First-principles data

crystal, symmetry, case, method, result
Mn3Fe4, "R-3m, No. 166", "cobalt at the iron position (Co_Fe) (next to 1 Fe and 7 Mn), doped with 25% cobalt", SCAN, DOS near EF (about ±0.4 eV) 0.907 states/eV per atom; spin polarisation of the electronic states near the Fermi level 39.66 %; net magnetic moment of the simulation cell (spin only) 13.36 Bohr magnetons; largest atomic spin magnetic moment 2.397 Bohr magnetons
Zr4Al2CN, "P-3m1, No. 164", "neutral antisite zirconium on the aluminum sublattice (Zr_Al), 32-atom host supercell", DFT (PBE), DOS near EF (about ±0.4 eV) 0.494 states/eV per atom